We ran mBEEF on a neutral Ir vacancy (site 2 of 5) in CrIr5 [Amm2] (36-atom cell, Cr-rich) (remark: doubtful: it includes the strain energy of another functional's geometry) and found that its defect formation enthalpy ΔHf is 2.1 eV. We ran OFR2 on K on the Hf site (K_Hf) in hafnium germanide Hf₂Ge [I4/mcm, #140] (1 out of 16) and found that its DOS within ~0.4 eV of EF is 0.645 states/eV per atom. When As₃ScTe₃Y₅ [Cm, #8] is calculated with HSE06 hybrid DFT, the computed VBM–CBM gap is 0.0 eV. We ran HISS on the Sc-Ni-Ga compound Sc₃Ni₂Ga [P4/mmm, #123] and found that its DOS within ~0.4 eV of EF is 0.453 states/eV per atom. When Co on the Ni site (Co_Ni) in Ni-Ga compound NiGa₅ [I4/mcm, #140] (1 out of 4) is calculated with r2SCAN meta-GGA (remark: doubtful), the DOS within ~0.4 eV of EF is 0.293 states/eV per atom. When the (010) face of lead cadmium sulfide PbCd₃S₄ [Cm, #8] (film 6.3 angstroms in thickness) is calculated with r2SCAN meta-GGA, the surface energy per unit area is 0.3 J m-2. We ran DFT (PBEsol) on the calcium rhodium antimonide CaRhSb₂ [P4/nmm, #129] and found that its computed VBM–CBM gap is 0.0 eV. We ran r2SCAN meta-GGA on W on the Si site (W_Si) in zinc silicate phase II (1 out of 4) and found that its net spin magnetic moment per cell is 1.926 μ_B. Experimentally, SiC (R3m) has a band gap of 2.85 eV (21R, 77 K, indirect, exciton energy gap, optical absorption). We ran DD-r²SCANH on 21R-silicon carbide [R3m, #160] and found that its computed max. energy gap near EF is 3.145 eV and its computed E_gap (HOMO-LUMO) is 3.145 eV. We ran DFT-LDA on Pt on the Ir site (Pt_Ir) in Ti-Fe-Ir-Ga compound TiFeIrGa [F4̄3m, #216] (1 out of 8) (remark: doubtful: it includes the strain energy of another functional's geometry) and found that its substitutional energy is 0.5 eV. We ran r2SCAN meta-GGA on Be substituting for Fe (site 1 of 2) in Fe3O4 [Amm2] (1 in 18) and found that its lattice parameter a is 9.840 Å, its lattice parameter b is 2.783 Å, its lattice parameter c is 9.805 Å and its per-atom volume change ΔV/V0 is -0.218 %. We ran HSE06+D3(BJ) on a two-dimensional structure of NbS₅TeW₂ [Cm, #8] (thickness of 2 layers) and found that its DOS within ~0.2 eV of EF is 0.244 states/eV per atom. When the Hf-Ru-Sn compound Hf₄Ru₅Sn [P4/mmm, #123] is calculated with DFT-LDA, the DOS within ~0.2 eV of EF is 0.244 states/eV per atom. We ran HSE06 hybrid DFT on the Sr-Zn-Bi compound SrZnBi₂ [I4/mmm, #139] (remark: doubtful) and found that its DOS within ~0.4 eV of EF is 0.135 states/eV per atom. We ran PBEsol+DMFT on the tantalum cobalt phosphide Ta₄CoP [P4/mcc, #124] and found that its computed VBM–CBM gap is 0.0 eV. When ordered Cs₀.₂Rb₀.₈Br [Immm, #71] is calculated with r2SCAN meta-GGA (remark: doubtful), the mh* (harmonic average over directions) is 1.574 m0.